DFT results

| Crystal | System | Theory | Remark | Result |
|---|---|---|---|---|
| SiO₂ (amorphous, surface OH: 4.1 nm⁻²) | band of the skeletal bend at Si bonded to C and three O (mixed with the symmetric Si-O stretch of O bonded to two Si; the higher in wavenumber of 2 such; one mode per cell) at the reacting site after the step O-H* + SiPh(OMe)3 → O-SiPh(OMe)2* + MeOH, slab model with a cell area of 1.5 nm² | r2SCAN+rVV10 | such values missed their lab check in r2SCAN+rVV10; one small patch, and a learned potential made the glass; the product may have lower forms; less sure, as it couples to atoms that were held | ω_harm 770 cm-1 |
| β-Si3N4(0001) with 6.0 NH2 and 6.0 NH per nm² | band of the bend of NH bonded to two Si (2 modes per cell) at the reacting site before the step Ru(dmbd)(CO)3 → Ru(dmbd)(CO)2* + CO (dmbd = 2,3-dimethylbutadiene), 1.5 nm² cell | DFT-PBEsol | such values missed their lab check in r2SCAN+rVV10 | harmonic vibrational frequency (intensity-weighted average) 1189 cm-1 |
| Ru(0001), with a quarter layer of O in hcp hollows (2×2) | band of the skeletal bend at N bonded to two C, Ru and Ti (mixed with the Ti-N stretch of N bonded to two C, Ru and Ti; the higher in wavenumber of 2 such; one mode per cell) at the reacting site after the step Ti(NMe2)4 → Ti(NMe2)3* + NMe2*, 1.0 nm² cell | DFT-PBEsol | such values missed their lab check in r2SCAN+rVV10; the product may have lower forms | ω_harm 490 cm-1 |